r²SCAN gives the (010) face of Sr-Ca-Au compound SrCa2Au (space group Pnma) (film thickness 5.0 Å) a specific surface energy of 0.47 J/m². HSE06 predicts that the Co-Ni-Pt-Pd compound CoNi2Pt2Pd (space group I-4m2) has a magnetization M of 0.78 μB/atom. HSE06 predicts that a (001) film of CrAl2 (about 12 Å thick) has a N(E) within ~0.2 eV of E_F of 0.357 states/eV per atom, a degree of spin polarisation around E_F of -14.65 % and a maximum local spin moment of 3.652 μ_B. PBEsol predicts that LaSeO3F(001) surface (space group P2_1/m) (film thickness 6.7 Å) has a specific surface energy of 0.42 J/m². HSE06+D3(BJ) gives arsenic at the tellurium position in 1T-hafnium(IV) telluride (space group P-3m1) (1 out of 18) a N(E) within ~0.4 eV of E_F of 0.150 states/eV per atom. HSE06 gives the (001) face of Zr-Pd-In compound ZrPdIn2 (space group Cmcm) (film thickness 3.5 Å) (remark: doubtful: it includes the strain energy of another functional's geometry) a specific surface energy of 1.59 J/m². r²SCAN gives a neutral antimony-on-silicon antisite in Y6Si2SbTe3 (space group P-1) (cell size N_atoms = 36) an average outward relaxation of the first-neighbor shell around the defect of 0.142 Å and a maximum atomic displacement in the host lattice of 0.186 Å. PBEsol gives nickel at the cobalt position (next to 6 Co, 3 Rh and 3 Ru) in Ru-Rh-Co compound Ru5Rh3Co4 (space group P3m1) (6.25% Ni substitution) a lattice constant a of 2.649 Å, a lattice parameter c of 24.77 Å, an average nearest-neighbor distance at the 12-coordinate dopant site of 2.600 Å and a change in average atomic volume of 0.070 %. HSEsol predicts that the Rh-Ni-In compound Rh4NiIn5 (space group P4/mmm) has a computed bandgap energy of 0.00 eV. PBEsol gives a neutral vacancy on the vanadium sublattice in SrTiVO5 (strontium titanium vanadium oxide) (space group C2/c) (cell size N_atoms = 32) a N(E) within ~0.4 eV of E_F of 0.129 states/eV per atom, a degree of spin polarisation around E_F of -49.84 %, a net spin magnetic moment per cell of 1 μ_B and a maximum local spin moment of 0.187 μ_B. HISS gives a neutral vacancy on the selenium sublattice (site 1 of 4) in SnPtSe4 (tin platinum selenide) (space group P-3m1) (cell size N_atoms = 48) a computed HOMO-LUMO energy gap ΔE_HL of 0.053 eV. r²SCAN+D3(BJ) predicts that Zn substituting for Cd in BaPt2Cd4 (space group P42/mnm) (1 in 16) has a substitutional energy of 0.02 eV.